{"formula": "ScZrPdCu", "sg": "F-43m, No. 216", "xc": "DFT-r2SCAN", "Sc–Cu nearest-neighbor distance [Å]": 2.85, "Sc–Pd nearest-neighbor distance [Å]": 2.85, "Zr–Pd nearest-neighbor distance [Å]": 2.85}
{"formula": "Rb2Hg2CrBr4", "sg": "I4/mmm, No. 139", "xc": "r²SCAN+rVV10", "Cr–Br nearest-neighbor distance [Å]": 2.53, "Hg–Cr nearest-neighbor distance [Å]": 2.87, "Rb–Br nearest-neighbor distance [Å]": 3.58}